PdSe2 (Pa-3), (010) surface, 12.5 Å film
functional: RPBE
remark: doubtful: it includes the strain energy of another functional's geometry
surface energy: -0.12 J/m²

MoP (P-6m2), (11-20) surface, 6.4 Å film
functional: PBEsol
surface energy: 2.65 J/m²

InAl2As2Sb (Imm2), (010) surface, 6.4 Å film
functional: PET-OMat-S+D3(BJ) (machine-learned potential)
surface energy: 0.78 J/m²

HfTiN(100) surface (Pmn21), 4.7 Å slab
functional: MACE-MPA-0 (machine-learned potential)
surface energy: 2.19 J/m²

Ni2CuZn(110) surface (Fm-3m), 4.0 Å slab
functional: PBEsol
surface energy: 1.91 J/m²

InSb (indium(III) antimonide), (110) facet, 11.6 Å slab
functional: PBEsol
remark: doubtful: it includes the strain energy of another functional's geometry
surface energy: 0.45 J/m²

Pb4TeSSe2(110) surface (P4mm), 9.2 Å slab
functional: PBEsol
surface energy: 0.25 J/m²

FeNi3B4(010) surface (Amm2), 7.1 Å slab
functional: PBE
remark: doubtful: it includes the strain energy of another functional's geometry
surface energy: 2.60 J/m²

ordered Ta0.5Nb0.5N(11-20) surface (P-6m2), 5.9 Å slab
functional: PBE
surface energy: 2.90 J/m²

NaLuO2(001) surface (I41/amd), 7.5 Å slab
functional: PBE
surface energy: 0.81 J/m²

NbGe2 (niobium digermanide) (I4/mmm), (001) facet, 12.7 Å slab
functional: SevenNet-0 (machine-learned potential)
surface energy: 0.70 J/m²

WIrO4(001) surface (P21/c), 5.2 Å slab
functional: PBEsol
surface energy: 0.79 J/m²

MgCd2Zn2Te5(010) surface (Imm2), 4.5 Å slab
functional: r2SCAN
remark: doubtful: it includes the strain energy of another functional's geometry
surface energy: 0.26 J/m²

BaSrCuO2Br(11-20) surface (R3m), 8.2 Å slab
functional: LDA
surface energy: 0.64 J/m²

rhombohedral elemental antimony(11-20) surface (R-3m), 10.9 Å slab
functional: PET-OMAD-S (machine-learned potential)
surface energy: 0.55 J/m²

cubic GeTe (Fm-3m), (100) surface, 18.0 Å film
functional: RPBE
remark: doubtful: it includes the strain energy of another functional's geometry
surface energy: -0.01 J/m²

TiIrO4(100) surface (Cmmm), 6.4 Å slab
functional: PBEsol
surface energy: 1.27 J/m²

ordered In0.5Ga0.5As(11-20) surface (R3m), 4.2 Å slab
functional: PBE
surface energy: 0.36 J/m²

NbO2 (niobium(IV) oxide) (C2/m), (001) facet, 18.9 Å slab
functional: r2SCAN
remark: doubtful: it includes the strain energy of another functional's geometry
surface energy: 1.20 J/m²

demicheleite-(I) (bismuth sulfide iodide) (Pnma), (010) facet, 6.2 Å slab
functional: PBEsol
surface energy: 0.44 J/m²

Ni2AgSn(110) surface (Fm-3m), 8.6 Å slab
functional: PET-OMAD-S (machine-learned potential)
surface energy: 1.22 J/m²

ordered Hf0.5Zr0.5N(11-20) surface (P-6m2), 9.4 Å slab
functional: LDA
surface energy: 3.06 J/m²

Al4PAs2Sb(11-20) surface (R3m), 6.1 Å slab
functional: MACE-MPA-0 (machine-learned potential)
surface energy: 0.59 J/m²

Al2InGa3Sb6(010) surface (Cm), 6.6 Å slab
functional: PET-MAD-S 1.6+D3(BJ) (machine-learned potential)
surface energy: 0.74 J/m²

tetragonal NiZn(110) surface, 7.5 Å slab
functional: PBE
remark: doubtful: it includes the strain energy of another functional's geometry
surface energy: 1.59 J/m²

GaAl2P2As (Imm2), (010) surface, 5.9 Å film
functional: r2SCAN
surface energy: 0.99 J/m²

GeSiCSn(11-20) surface (R3m), 9.4 Å slab
functional: r2SCAN
surface energy: 1.26 J/m²

TaGaAs(001) surface (C2), 18.0 Å slab
functional: LDA
remark: doubtful: it includes the strain energy of another functional's geometry
surface energy: 1.92 J/m²

MoCo(101) surface (P4/mmm), 17.0 Å slab
functional: SevenNet-0 (machine-learned potential)
surface energy: 2.34 J/m²

In2NP(110) surface (Pmc21), 13.3 Å slab
functional: r2SCAN+D4
remark: doubtful: it includes the strain energy of another functional's geometry
surface energy: 0.83 J/m²

WSiC2(11-20) surface (P63mc), 4.7 Å slab
functional: r2SCAN
remark: doubtful: it includes the strain energy of another functional's geometry
surface energy: 2.11 J/m²

HfTaSi(010) surface (Pnma), 3.6 Å slab
functional: optB88-vdW
remark: doubtful: it includes the strain energy of another functional's geometry
surface energy: 2.56 J/m²